{"formula": "ordered ZrSi0.75Ge0.25", "sg": "Pm", "xc": "DFT (PBEsol)", "calculated Eg [eV]": 0.0}
{"formula": "LiNaSe2Zn", "sg": "P3m1", "xc": "DFT (LDA)", "E_form [eV per atom]": -1.0}
{"formula": "ScZnRhO4", "sg": "Imma", "case": "+0.75% biaxial strain in the (100) plane", "xc": "GW (G0W0 from PBE)", "calculated Eg [eV]": 1.8}
{"formula": "ordered BaCa4Zn0.5Cd0.5", "sg": "I4/mmm", "xc": "hybrid DFT (HSE06)", "E_form [eV per atom]": -0.1}